Calculated properties

Within LDA, a Na-for-Mg substitution in pseudobrookite-type magnesium dititanate (on 1 of 6 sublattice sites) (remark: doubtful: the moment doesn't fit the electron count, so bands are partly filled on this k-mesh) is found to have a net spin moment of the cell of 0.894 μB and a largest spin moment on one atom of 0.104 μB.
Within HSE06, a Sn-for-Al substitution (3-fold site) in hexagonal AlBa₂ (space group P6̄2m, no. 189) (x_Sn = 11.1%) is found to have a density of states within about 0.4 eV of the Fermi level of 0.918 states/eV per atom.
Within r2SCAN, AlIn3PAsSb2 (space group Amm2) (remark: doubtful: the gap is so narrow that the bands may be inverted) is found to have a hole mass (harmonic mean over directions) of 0.066 m_e.
Within r2SCAN+SOC, a neutral Mg-on-Ir antisite (4-fold site) in tetragonal AlIr₅Mg₂B₂ (space group P4/mbm, no. 127) (periodic cell with 40 atoms) is found to have a density of states within about 0.4 eV of the Fermi level of 0.248 states/eV per atom.
Within OFR2, a F-for-Cl substitution in monoclinic YbH₂O₂Cl (space group P2₁/m, no. 11) (on 1 of 4 sublattice sites) (remark: doubtful: it includes the strain energy of another functional's geometry) is found to have a substitution energy of -1.7 eV.
LaPd2Au (space group Pmma) was studied in PBEsol, where its lowest optical phonon at the zone centre (negative if imaginary) equals 27.48 cm⁻¹.
trigonal HgNaRbF₆(112̄0) (space group P312, no. 149) (8.8 Å thick layer) was studied in HSE06, where its calculated smallest direct gap equals 0.259 eV.
A two-dimensional crystal of monoclinic vanadia (space group P2₁/c, no. 14) (2L) was studied in rVV10, where its electron effective mass equals 1.03 electron masses.
Within r2SCAN, tetragonal BiBaS₂F(100) (space group P4/nmm, no. 129) (10.5 Å thick layer) is found to have an ionization energy of 4.5 eV.
A neutral interstitial C atom in orthorhombic Al₂Mn (space group Fddd, no. 70) (periodic cell with 24 atoms) was studied in PBEsol+DMFT, where its largest lasting moment of a d shell in the paramagnet equals 1.395 μB and its largest instantaneous moment of a d shell equals 2.365 μB.
triclinic Pd₄PtIrGe₈ (space group P1̄, no. 2) was studied in PET-OMat-S (machine-learned potential), where its shear modulus (Hill average) equals 46.51 GPa, its Young's modulus (Hill average) equals 122.8 GPa, its highest zone-centre vibration of the computed cell equals 236.5 cm⁻¹, its energy of mixing from PtPd2Ge4 and IrPd2Ge4 in the C2/m structure equals -0.194 meV/atom, its Poisson's ratio (Hill average) equals 0.320 and its longitudinal speed of sound in a polycrystal equals 4.299 km/s.
A (111) film of Y6Al2C (about 11 Å thick (on the ordered crystal's own axes), with Sn for the outermost Al) was studied in PBEsol, where its work function equals 3.5 eV.
A sheet of AgCoCl3 was studied in HSE06, where its calculated widest gap near the Fermi level equals 2.974 eV, its calculated gap between filled and empty levels equals 2.974 eV and its largest spin moment on one atom equals 2.549 μB.
Within HSE06, the neutral Ca vacancy in tetragonal CaLiN (space group P4₂/mmc, no. 131) (periodic cell with 24 atoms) (remark: doubtful) is found to have a net spin moment of the cell of 2 μB.
monoclinic Al₂GaPSb₂(010) (space group Cm, no. 8) (10.5 Å thick layer) was studied in HSE06, where its ionization energy equals 5.4 eV.
Substitutional Si in cubic cobalt metal (space group Fm3̄m, no. 225) (on 1 of 27 sublattice sites) was studied in r2SCAN (remark: doubtful), where its net spin moment of the cell equals 45.65 μB.
Within r2SCAN, a Mg-for-Cr substitution in rhombohedral potassium chromium disulfide (space group R3m, no. 160) (on 1 of 7 sublattice sites) is found to have a lattice constant a of 3.640 Å, a lattice constant c of 21.64 Å, a mean distance from the doped site to its 6 nearest neighbours of 2.590 Å and a change in volume per atom of 1.034 %.
Within SG4, orthorhombic Pt₂La₃Ca(110) (space group Pmc2₁, no. 26) (4.3 Å thick layer) is found to have a work function of 2.6 eV.
Within r2SCAN, a neutral P vacancy in Al5NP4 (space group I-4) (30-atom cell) is found to have a net spin moment of the cell of 1 μB and a largest spin moment on one atom of 0.062 μB.
Within HSE06, CsKUBr6 (space group F-43m) (remark: doubtful: it includes the strain energy of another functional's geometry) is found to have a formation energy of -1.8 eV per atom.
Within r2SCAN, a neutral Ni interstitial in tetragonal Ni₃CoCa₂As₄ (space group P4̄m2, no. 115) (30-atom simulation cell, with respect to the elemental phases) (remark: doubtful: it includes the strain energy of another functional's geometry) is found to have a formation energy of 1.8 eV.
A W-for-In substitution in Cu3Au-type InNi₃ (on 1 of 8 sublattice sites) was studied in r2SCAN, where its density of states within about 0.4 eV of the Fermi level equals 0.715 states/eV per atom, its spin polarisation near the Fermi level equals -37.98 %, its net spin moment of the cell equals 4.423 μB and its largest spin moment on one atom equals 0.233 μB.
Within PBEsol, monoclinic PuCs₂O₂Br₄ (space group C2/m, no. 12) is found to have a volume of 32 Å³ per atom.
Zn substituting for Mg (4-fold site) in Mg2ScCu (space group P4mm) (25% Zn) was studied in r2SCAN, where its density of states within about 0.4 eV of the Fermi level equals 0.531 states/eV per atom.